{"formula": "OH- and H-passivated Si(100)-2×1 (one of each per dimer, OH lining one side of the row and H the other)", "case": "Ta atom (bonded to 5 Cl, and to O of the surface) of intact adsorbed TaCl5, areal coverage of 0.85 per square nanometer", "xc": "r²SCAN on r²SCAN+rVV10 geometries", "ground-state Bader charge of Ta [e]": 2.58}
{"formula": "bare Ta(110) surface", "case": "surface Ta atom (bonded to 10 Ta, and to 2 O and C of the adsorbate; level with the adsorbate-free surface's top heavy atom) beside reacted acetic acid (split into C2H3O (on Ta) and OH (on Ta)), areal coverage of 0.81 per square nanometer", "xc": "r²SCAN on r²SCAN+rVV10 geometries", "remark": "other products may be lower", "ground-state Bader charge of Ta [e]": 0.66, "Q_Bader of Ta (final state, incl. core-hole charge) [e]": -0.04}
{"formula": "Ir(111) with a quarter monolayer of O adsorbed at fcc hollows in a (2×2) pattern", "case": "Ta atom (bonded to 5 Cl, and to O of the surface) of intact adsorbed TaCl5, areal coverage of 0.98 per square nanometer", "xc": "r²SCAN on r²SCAN+rVV10 geometries", "remark": "at best metastable, as a reacted form is lower; a bond of the surface opens", "ground-state Bader charge of Ta [e]": 2.54, "Q_Bader of Ta (final state, incl. core-hole charge) [e]": 2.19, "Bader electrons gained by the adsorbate upon core-hole creation (overestimates the charge transfer)": 0.97}
{"formula": "Al (aluminum)", "sg": "Fm-3m, No. 225", "case": "cleavage through a sheet of Ta on Al sites in the (111) plane, Γ_Ta = 3.63 nm⁻² (1 per 4 primitive 2D cells), cell charge q = 0, cut between atomic planes spaced by 2.30 Å, post-cleavage state with Ta on the geometry-optimized surface", "xc": "r²SCAN", "q_Bader(Ta) [e]": -0.92, "minimum Ta-Al distance [Å]": 2.719, "height h_Ta above the highest host surface atom [Å]": -0.27}
{"formula": "structurally distorted (100)-oriented cubic TaN with a bare surface", "case": "surface Ta atom (bonded to 5 N, and to O of the adsorbate; 0.6 Å below the adsorbate-free surface's top heavy atom; one of 2 alike) beside reacted EtCOOH (split into C3H5O2 (on Ta) and H (on Ta)), areal coverage of 0.65 per square nanometer", "xc": "r²SCAN on r²SCAN+rVV10 geometries", "remark": "the thin slab distorts; the surface is metastable, as it has a lower form; other products may be lower", "ground-state Bader charge of Ta [e]": 1.96, "Q_Bader of Ta (final state, incl. core-hole charge) [e]": 1.48}
{"formula": "amorphous TaB2 with one added Ta atom", "case": "largest interstitial voids as initial sites, relaxed, arithmetic mean over sites", "xc": "r²SCAN", "remark": "a learned potential made the glass", "net Bader charge on Ta in the relaxed resting position [e]": 1.26, "Bader volume of Ta at its equilibrium site [Å^3]": 12.2, "Ta magnetic moment at the energy minimum [μ_B]": 0.0, "nearest-neighbor distance of Ta in the relaxed structure [Å]": 2.22}
{"formula": "one Ta atom on free-standing pristine monolayer 1T-TiS2", "case": "where it lands", "xc": "r²SCAN+rVV10", "QTAIM charge of Ta [e]": 1.41, "shortest Ta-S distance [Å]": 2.27, "shortest Ta-Ti distance [Å]": 2.91}
{"formula": "gaseous (tert-butylimido)tris(dimethylamido)tantalum (Ta(NtBu)(NMe2)3)", "case": "Ta atom (bonded to 4 N), isolated gas-phase molecule", "xc": "r²SCAN on r²SCAN+rVV10 geometries", "ground-state Bader charge of Ta [e]": 2.40, "Q_Bader of Ta (final state, incl. core-hole charge) [e]": 2.17}
{"formula": "amorphous HfO2 between TaN(001) electrodes with 4.8 more O per nm²", "case": "Ta atom (bonded to 3 O at 1.99 to 2.12 Å and 5 N at 2.19 to 2.52 Å; bonded to the added O; 0.5 Å outside the electrode's outer plane) at interstitial O (2.2 Å into the amorphous HfO2 from the electrode's outer plane) in a stack", "xc": "r²SCAN", "remark": "one small model of the interface; the stack has a lower, rebuilt form", "ground-state Bader charge of Ta [e]": 2.61}
{"formula": "single Ta atom on a pristine 2D InSe sheet, one monolayer thick and freestanding", "case": "where the adatom comes to rest", "xc": "r²SCAN+rVV10", "remark": "the atom pulls one of the sheet's from its place", "QTAIM charge of Ta [e]": 1.19, "Hirshfeld moment on Ta [μ_B]": 0.56, "spin moment of the whole cell (N↑ − N↓) [μ_B]": 1, "shortest Ta-Se distance [Å]": 2.28, "shortest Ta-In distance [Å]": 2.78}
{"formula": "one Ta adatom on free-standing monolayer 1H-MoS2 with a 21.8° pentagon-heptagon tilt boundary containing S-S bonds", "case": "where the adatom comes to rest", "xc": "r²SCAN+rVV10", "QTAIM charge of Ta [e]": 1.66, "Hirshfeld moment on Ta [μ_B]": 0.00, "spin moment of the whole cell (N↑ − N↓) [μ_B]": 1, "shortest Ta-S distance [Å]": 2.45, "shortest Ta-Mo distance [Å]": 2.68}
{"formula": "amorphous Ta2O5 film with TiN(001) top and bottom electrodes and 5.2 × 10¹⁴ cm⁻² of extra oxygen", "case": "Ta atom (bonded to 5 O at 1.80 to 1.99 Å; 5.1 Å into the amorphous Ta2O5 from the electrode's outer plane) in a stack", "xc": "r²SCAN", "remark": "one small model of the interface", "ground-state Bader charge of Ta [e]": 2.98}